The ($\mathrm{Ga_{As}}$–$\mathrm{O_{As}}$) defect complex in GaAs (charge 0, spin 1/2, about C1 symmetry, nucleus: As with 4 Ga at 2.45 to 2.50 Å, 4.04 Å from the atom with the most spin) was studied in r2SCAN on HSE06 geometries (remark: the isotropic part lacks core polarization; in a test radical the isotropic part was over 25% off the all-electron value), where its A$_{iso}$(⁷⁵As) equals 73.5 MHz and its ⁷⁵As dipolar hyperfine coupling A$_{dip}$ (A∥ = A$_{iso}$ + 2A_dip) equals 22.5 MHz.